Computed values

β-phase Ga2O3 (C2/m) at a doping level of 3.2×10²¹ cm⁻³ (P substituting for 8.33% of the Ga atoms) (neutral dopant in a periodic supercell, site coordinated by 4 O, undoped r2SCAN lattice parameters, Cs site symmetry, without SOC) was studied in HSE06 on r²SCAN geometries (remark: not checked against measurements; another form is close in energy, and other methods may prefer it), where its computed mean energy of the P p in-gap level relative to the valence band maximum equals 2.14 eV, its computed P p in-gap band minimum above the valence-band edge equals 1.81 eV, its computed upper bound of the P p-derived gap state, referenced to the valence band edge equals 2.27 eV, its occupancy of the P p level in the band gap equals 100 % and its P localization of the in-gap P-p level equals 33 %.